| Compound | Space group | Case | Functional | Result |
|---|---|---|---|---|
| NiNa₂O₂ | I4/mmm | - | HSE06 | ω of the strongest Raman mode in HSE06 771 cm⁻¹; dS/dΩ of the strongest Raman line with ω > 50 cm⁻¹ (HSE06) 123.8 10⁻⁹ per cm and steradian; total Raman scattering efficiency above 50 cm⁻¹ (HSE06, LO modes excluded) 226.1 10⁻⁹ per cm and steradian; area of the most intense Raman band as a percentage of the total spectral area (HSE06) 55 %; maximum phonon frequency ω_max at Γ (HSE06, no NAC) 832 cm⁻¹ |
| tetragonal spinel Cu₂GeO₄ | - | temperature: 300 | Boltzmann equation in the hybrid HSE06 | mean frequency-normalised phonon linewidth at 300 K from HSE06 Boltzmann transport 0.99 %; ratio of coherences' conductivity κ_C to total lattice thermal conductivity at 300 K (Boltzmann equation, HSE06) 3.69 % |
| CoScB₂ | Cmcm | spin-orbit: if heavy | linear response in r²SCAN | total EPC strength 0.32 |
| Sc₂SbBr₂ (0001) surface | P3̄m1 | - | PBEsol | surface energy 0.01 J m-2 |